{"compound": "orthorhombic Ag4NiTe4", "space_group": "Pca21", "method": "r²SCAN+rVV10", "theoretical density [g/cm³]": 8.27, "signed distance to the hull of all other phases (positive above) [meV per atom]": 47, "energy of cohesion [eV per atom]": 3.16, "total density of states (TDOS) at EF [per eV per atom]": 0.21}
{"compound": "hexagonal Nb2SiC", "space_group": "P63/mmc", "method": "DFT (r2SCAN)", "theoretical density [g/cm³]": 6.74, "signed distance to the hull of all other phases (positive above) [meV per atom]": 65, "energy of cohesion [eV per atom]": 6.90, "total density of states (TDOS) at EF [per eV per atom]": 0.30}
{"compound": "K3NaCd2Bi2O", "space_group": "Immm", "method": "DFT (r2SCAN)", "theoretical density [g/cm³]": 5.17, "signed distance to the hull of all other phases (positive above) [meV per atom]": 48, "energy of cohesion [eV per atom]": 2.14, "total density of states (TDOS) at EF [per eV per atom]": 0.06}
{"compound": "monoclinic CuCrTiO4", "space_group": "C2/m", "method": "r²SCAN+U", "theoretical density [g/cm³]": 4.51, "signed distance to the hull of all other phases (positive above) [meV per atom]": 57}
{"compound": "hexagonal MgFe2Ni3Sb3", "space_group": "P63mc", "method": "DFT (r2SCAN)", "theoretical density [g/cm³]": 7.08, "signed distance to the hull of all other phases (positive above) [meV per atom]": 210, "energy of cohesion [eV per atom]": 3.68, "total density of states (TDOS) at EF [per eV per atom]": 0.42}
{"compound": "tetragonal CuOsO3", "space_group": "I4122", "system": "no spin", "method": "r²SCAN+U", "theoretical density [g/cm³]": 7.93, "total density of states (TDOS) at EF [per eV per atom]": 0.603}
{"compound": "La5Ni2As", "space_group": "Cc", "method": "DFT (r2SCAN)", "theoretical density [g/cm³]": 6.67, "signed distance to the hull of all other phases (positive above) [meV per atom]": 91, "energy of cohesion [eV per atom]": 4.51, "total density of states (TDOS) at EF [per eV per atom]": 0.79}
{"compound": "NiHf2GeTe5", "space_group": "Pm", "method": "r²SCAN+rVV10", "theoretical density [g/cm³]": 7.41, "signed distance to the hull of all other phases (positive above) [meV per atom]": 61, "energy of cohesion [eV per atom]": 4.54, "total density of states (TDOS) at EF [per eV per atom]": 0.13}
{"compound": "monoclinic SrGeRuO5", "space_group": "C2/c", "method": "DFT (r2SCAN)", "theoretical density [g/cm³]": 5.52, "signed distance to the hull of all other phases (positive above) [meV per atom]": 18, "energy of cohesion [eV per atom]": 5.28}
{"compound": "monoclinic Zr2GeO6", "space_group": "P21/c", "method": "DFT (r2SCAN)", "theoretical density [g/cm³]": 6.00, "energy of cohesion [eV per atom]": 6.69}
{"compound": "Cu3MgSi4O12", "space_group": "Pmma", "method": "r²SCAN+U", "theoretical density [g/cm³]": 3.77}
{"compound": "LaFeSiH", "space_group": "P4/nmm", "method": "DFT (r2SCAN)", "theoretical density [g/cm³]": 5.60, "signed distance to the hull of all other phases (positive above) [meV per atom]": 18, "energy of cohesion [eV per atom]": 4.50, "total density of states (TDOS) at EF [per eV per atom]": 0.11}
{"compound": "cubic FeCoPd14Be16", "space_group": "Fm-3m", "method": "DFT (r2SCAN)", "theoretical density [g/cm³]": 8.43, "signed distance to the hull of all other phases (positive above) [meV per atom]": 17, "energy of cohesion [eV per atom]": 4.51, "total density of states (TDOS) at EF [per eV per atom]": 0.17}
{"compound": "monoclinic LaAgMgSe3", "space_group": "Pc", "method": "r²SCAN+rVV10", "theoretical density [g/cm³]": 5.62, "signed distance to the hull of all other phases (positive above) [meV per atom]": 40, "energy of cohesion [eV per atom]": 4.36, "total density of states (TDOS) at EF [per eV per atom]": 0.05}
{"compound": "Ti4VGa", "space_group": "P21/m", "method": "DFT (r2SCAN)", "theoretical density [g/cm³]": 5.31, "energy of cohesion [eV per atom]": 4.59, "total density of states (TDOS) at EF [per eV per atom]": 0.845}
{"compound": "Hf5Fe2Cu", "space_group": "Cm", "method": "DFT (r2SCAN)", "theoretical density [g/cm³]": 12.30, "signed distance to the hull of all other phases (positive above) [meV per atom]": 94, "energy of cohesion [eV per atom]": 5.69, "total density of states (TDOS) at EF [per eV per atom]": 0.74}